DFT results

Within r²SCAN, Pd₅As(001) surface (C2/m) (terminated by 2 Pd over Pd) is found to have an E_vac − EF of 4.48 eV.

Within r²SCAN, L21 AlZrNi₂(111) surface (terminated by Ni over Al) is found to have an E_vac − EF of 4.23 eV.

Au₃CuSc₂(100) surface (P4mm) (terminated by ScAu₂ over ScCuAu) was studied in r²SCAN, where its E_vac − EF equals 3.87 eV.

Ru₂ScSr₆O₁₂(110) surface (C2/m) (terminated by O over Sr) was studied in r²SCAN, where its E_vac − EF equals 3.16 eV.

In the lab, MoN (phase not stated) shows a work function of 5.33 eV (capacitor top electrode material). The (10-11) surface of MoN (P63/mmc) (ending in half a plane of Mo over Mo and N) was studied in r²SCAN, where its E_vac − EF equals 4.55 eV.

Y₂B₃C₂(001) surface (Cmmm) (terminated by half a plane of Y over B₃C₂) was studied in r²SCAN, where its E_vac − EF equals 3.03 eV.

Zr₃C(10-11) surface (R-3m) (terminated by Zr over Zr and C) was studied in r²SCAN, where its E_vac − EF equals 3.58 eV.

AlIr₄Sr₂Si₃(100) surface (P-4m2) (terminated by SrIr₂Si₂ over SrIr₂AlSi) was studied in r²SCAN, where its E_vac − EF equals 3.70 eV.

Within r²SCAN+rVV10, the (10-11) surface of SrZrAs2 (R-3m) (ending in As over Zr) is found to have an E_vac − EF of 5.22 eV.

Within r²SCAN, Mo₃Sc₂Ge₄(100) surface (Pnma) (terminated by 2 Sc over Ge) is found to have an E_vac − EF of 3.70 eV.

NbTaSi₂As₂(001) surface (P4mm) (terminated by As over Nb) was studied in r²SCAN, where its E_vac − EF equals 5.15 eV.

Within r²SCAN, the (001) surface of ThCr2Ge2 (I4/mmm) (ending in Ge over 2 Cr) is found to have an E_vac − EF of 4.94 eV.

IrIn₂O₆(101) surface (P4₂/mnm) (terminated by InO over O) was studied in r²SCAN, where its E_vac − EF equals 5.65 eV.

Al₄NiYGe₂(10-11) surface (R-3m) (terminated by half a plane of Y over Al) was studied in r²SCAN, where its E_vac − EF equals 3.59 eV.

Within r²SCAN, FeMn₄Ti₅(001) surface (P4/mmm) (terminated by Ti over Mn, Ti, Mn and Ti) is found to have an E_vac − EF of 3.57 eV.

The (110) surface of Zr2N (P42/mnm) (ending in Zr over Zr2N2) was studied in r²SCAN, where its E_vac − EF equals 3.32 eV.

The (110) surface of LaPd4Sb (Cmmm) (ending in Pd over PdSb) was studied in r²SCAN, where its E_vac − EF equals 4.62 eV.

K2NiF4-type RuBa₂O₄(101) surface (I4/mmm) (terminated by O over Ba) was studied in r²SCAN, where its E_vac − EF equals 3.20 eV.

ZnAg₄La₅(100) surface (P4/mmm) (terminated by 2 Ag (out of Ag₄Zn) over 5 La) was studied in r²SCAN, where its E_vac − EF equals 3.42 eV.

Pd₅CrAs(100) surface (P4/mmm) (terminated by CrPd₂ over Pd₃As) was studied in r²SCAN, where its E_vac − EF equals 4.49 eV.

Within r²SCAN, Al₃Ta₅C(0001) surface (P6₃/mcm) (terminated by Ta₃Al₃ over Ta₂C) is found to have an E_vac − EF of 4.48 eV.

Within r²SCAN, Ag₂Mg₁₀Y(010) surface (Fmmm) (terminated by 2 Ag over 2 Mg) is found to have an E_vac − EF of 3.72 eV.

LaSe₂(001) surface (P4/nmm) (terminated by Se over La) was studied in r²SCAN+rVV10, where its E_vac − EF equals 5.11 eV.

AuLiSb(111) surface (F-43m) (terminated by Li over Sb) was studied in r²SCAN, where its E_vac − EF equals 3.78 eV.